Computed values

ZrNbS3 (Cm) by r2SCAN+rVV10 -> formation energy -1.6 eV/atom
CoSnF4 (I4/mcm) by r2SCAN+U+rVV10 -> density 5.09 g/cm³, energy above competing phases 143 meV/atom
Fe2Mn3SiC (No. 227) by r²SCAN -> largest atomic moment 2.72 μB, magnetisation 0.00 T, size of the spin polarisation at Fermi level 0.00 %, lead of parallel spins over the best other order -26 meV per magnetic atom
CoBaN (No. 62) by r²SCAN -> density 5.62 g/cm³, energy above competing phases -71 meV/atom, cohesive energy 4.40 eV/atom
ZrNi2O4 (No. 7) by r2SCAN+U -> volume 10 Å³/atom
(1 2 1) Cs15BiP4O16Se4 surface (No. 1) by r²SCAN -> surface energy 0.2 J/m2
(10-11) Mn3Y2Si surface (No. 166) by r²SCAN -> surface energy 1.6 J/m2
Y2NiSiO6 (Pna21) by r2SCAN+U -> density 4.89 g/cm³, energy above competing phases 75 meV/atom
GaGeCO6 (No. 2) by r2SCAN+rVV10 -> density 3.33 g/cm³, energy above competing phases 104 meV/atom, cohesive energy 5.14 eV/atom
AlCoO3 (No. 148) by r²SCAN -> shear modulus 158 GPa, Young's modulus 396 GPa
ZnCu3O4 (No. 218) by r2SCAN+rVV10 -> volume 10 Å³/atom
PdCu3O4 (No. 69) by r2SCAN+U -> net magnetic moment 0.0 μB/atom